Computed values

[Stillinger-Weber (force field)] ordered Cd0.25Zn0.75Se0.25Te0.75 [No. 160], at p = 8 GPa: average volume per atom = 25.3 A^3/atom
[PBEsol+U] Zn2PBr [No. 122], uniaxial strain ∥ [001]: -1%: calculated band-gap energy = 1.83 eV